| Compound | Functional | Remark | Result |
|---|---|---|---|
| Fm3̄m Ir(100)/P4/mmm MnGa(001) | r²SCAN+rVV10 | - | work per unit area to separate the interface into two free surfaces 6.42 J/m^2; shortest interatomic distance across the interface 2.67 Å |
| Fm3̄m BaF₂(110)/Fm3̄m LiI(100) | r²SCAN+rVV10 | - | work per unit area to separate the interface into two free surfaces 0.559 J/m^2; shortest interatomic distance across the interface 1.83 Å; interface dipole potential -2.78 eV |
| Im-3m V(100) on Fm-3m MgO(100) | r²SCAN+rVV10 | this method failed a lab check: work of separation | work per unit area to separate the interface into two free surfaces 2.51 J/m^2 |
| Fm-3m Ir(100) on P4/mmm TiAl(001), fit 4 | r²SCAN+rVV10 | - | work per unit area to separate the interface into two free surfaces 7.83 J/m^2; shortest interatomic distance across the interface 2.63 Å; contact potential difference V_CPD 1.01 eV |
| Fm3̄m Ir(100)/Pm3̄m SrTiO₃(100) | r²SCAN+rVV10 | this method failed a lab check: work of separation | work per unit area to separate the interface into two free surfaces 2.93 J/m^2 |
| Pnma MoO₃(100)/Pm3̄m CsPbBr₃(100) | r²SCAN+rVV10 | - | work per unit area to separate the interface into two free surfaces 0.290 J/m^2; shortest interatomic distance across the interface 3.07 Å; interface dipole potential 2.46 eV |
| Fm3̄m CaF₂(110)/P6₃mc AlN(112̄0) | r²SCAN+rVV10 | - | work per unit area to separate the interface into two free surfaces 1.32 J/m^2; shortest interatomic distance across the interface 1.77 Å; interface dipole potential -2.21 eV |
| Fm3̄m NaI(100)/R3̄m Ba₂NF(101̄4) | r²SCAN+rVV10 | - | work per unit area to separate the interface into two free surfaces 0.304 J/m^2; shortest interatomic distance across the interface 2.44 Å; interface dipole potential 0.568 eV |
| Pna2₁ ZnCl₂(010)/R3̄m CdCl₂(0001) | r²SCAN+rVV10 | - | work per unit area to separate the interface into two free surfaces 0.143 J/m^2; shortest interatomic distance across the interface 3.40 Å; interface dipole potential 0.285 eV |
| Cmc2₁ BaMgF₄(010)/Pnma SrSnO₃(001) | r²SCAN+rVV10 | - | work per unit area to separate the interface into two free surfaces 1.01 J/m^2; shortest interatomic distance across the interface 2.43 Å; interface dipole potential 0.148 eV |
| P6₃/mmc Mg(0001)/P6₃/mmc Sr(0001) | r²SCAN+rVV10 | - | work per unit area to separate the interface into two free surfaces 1.09 J/m^2; shortest interatomic distance across the interface 3.34 Å; contact potential difference V_CPD 1.04 eV |
| P-6m2 MoP(0001) on P63mc AlN(0001)A, fit 3 | r²SCAN+rVV10 | this method failed a lab check: work of separation | work per unit area to separate the interface into two free surfaces 4.05 J/m^2 |
| P6₃mc BeO(112̄0)/P2₁2₁2₁ Ag₂SiO₃(001) | r²SCAN+rVV10 | - | work per unit area to separate the interface into two free surfaces 1.07 J/m^2; shortest interatomic distance across the interface 1.57 Å; interface dipole potential 0.789 eV |
| Pnnm CaCl₂(110)/R3̄m KDyS₂(101̄4) | r²SCAN+rVV10 | - | work per unit area to separate the interface into two free surfaces 0.585 J/m^2; shortest interatomic distance across the interface 2.84 Å; interface dipole potential 1.68 eV |
| Fm3̄m K₂Te(110)/P4̄3m Cu₃NbSe₄(110) | r²SCAN+rVV10 | - | work per unit area to separate the interface into two free surfaces 1.00 J/m^2; shortest interatomic distance across the interface 2.48 Å; interface dipole potential -0.785 eV |
| Pm3̄m BaMoO₃(100)/P4/mmm MnPt(001) | r²SCAN+rVV10 | - | work per unit area to separate the interface into two free surfaces 2.94 J/m^2; shortest interatomic distance across the interface 1.93 Å; contact potential difference V_CPD -1.31 eV |
| Fm3̄m NiSi₂(110)/Pm3̄m BaSnO₃(100) | r²SCAN+rVV10 | this method failed a lab check: work of separation | work per unit area to separate the interface into two free surfaces 1.42 J/m^2 |
| Fm3̄m NaCl(100)/C2/m Al₂O₃(100) | r²SCAN+rVV10 | - | work per unit area to separate the interface into two free surfaces 0.275 J/m^2; shortest interatomic distance across the interface 2.84 Å; interface dipole potential -0.357 eV |
| Ir(001) on Ca-ended CaSnO3(010) (orthorhombic perovskite structure) | r²SCAN+rVV10 | this method failed a lab check: a work of adhesion's change between two substrates | reversible work per unit area to separate the interface into two free surfaces 1.36 J/m^2; work of adhesion (capped at twice the metal surface energy) 1.36 J/m^2; Young contact angle θ_Y 128 ° |
| P3̄m1 La₂O₂Se(011̄1)/Fm3̄m LiF(100) | r²SCAN+rVV10 | - | work per unit area to separate the interface into two free surfaces 0.378 J/m^2; shortest interatomic distance across the interface 1.99 Å; interface dipole potential 0.442 eV |
| Fm3̄m NaBr(110)/Pnma SnSe(100) | r²SCAN+rVV10 | - | work per unit area to separate the interface into two free surfaces 0.299 J/m^2; shortest interatomic distance across the interface 3.11 Å; interface dipole potential 0.0296 eV |
| Fm3̄m LiCl(100)/Fd3̄m C(100), fit 2 | r²SCAN+rVV10 | - | work per unit area to separate the interface into two free surfaces 0.254 J/m^2; shortest interatomic distance across the interface 3.31 Å; interface dipole potential -0.103 eV |
| I4/mmm In(001)/P3̄m1 La₂O₂S(011̄1) | r²SCAN+rVV10 | this method failed a lab check: work of separation | work per unit area to separate the interface into two free surfaces 0.563 J/m^2 |
| Li(110)/ZrN(001) interface | r²SCAN+rVV10 | - | reversible work per unit area to separate the interface into two free surfaces 1.60 J/m^2; work of adhesion (capped at twice the metal surface energy) 1.10 J/m^2; Young contact angle θ_Y 0 °; interfacial spacing d 2.29 Å |